Compound & Space group & System & Functional & Mean atomic volume [Å³ per atom] \\
\hline
CdRu$_{2}$Al$_{3}$ & No. 123 & - & r2SCAN & 14.9 \\
Ge$_{3}$PbC$_{4}$ & No. 187 & - & r2SCAN+rVV10 & 17.2 \\
Al5P3As2 & R3m & -2.4% biaxial strain in the (0001) plane & r2SCAN-L & 20.5 \\
Cs2KInI4 & P2/m & - & r2SCAN & 50.9 \\